| formula | symmetry | case | theory | remark | result |
|---|---|---|---|---|---|
| SnGeSi4 | I-4m2, #119 | -1.5% (001) biaxial strain | PBEsol | - | V/N 22.1 Å³ per atom |
| InGa5PBi5 | Pmm2, #25 | - | PBEsol | without LO-TO splitting | highest-frequency Γ mode without LO–TO splitting 268 cm-1 |